When Ge₃P₂As (space group C2/m) is calculated with PET-OMAD-S (machine-learned potential), the bulk modulus is 43 GPa.

When AgBS₂ (space group C2/m) is calculated with LDA, the theoretical band gap is 0.00 eV.

When Cs₂P₂S₅O (space group Imm2) is calculated with MACE-MPA-0+D3(BJ) (machine-learned potential), the volume is 29.4 Å³/atom.

We ran HSE12 on CsNa₄CuO₂Se (space group P4/mmm) and found that its theoretical band gap is 2.49 eV.

When W₂IrNiCu₂Al₂ (space group P4̄m2) is calculated with BLYP, the density of states within about 0.2 eV of the Fermi level is 0.790 states/eV per atom.

We ran MACE-MPA-0 (machine-learned potential) on Cs₂Ag₂HfSeS₃ (space group P1) and found that its transverse speed of sound in a polycrystal is 1.621 km/s and its elastic Debye temperature is 170.4 K.

When Li₂HfI₆ (lithium hafnium iodide) (space group P3̄1m) is calculated with LDA (remark: without LO-TO splitting), the highest zone-center phonon frequency is 259 cm-1.

We ran PBEsol on zinc-blende CdS (space group F-43m) (+6.75% shear strain between [001] and [110]) and found that its theoretical band gap is 0.86 eV. Experiment gives unstrained CdS (sphalerite, F-43m) a band gap of 2.42 eV (298 K).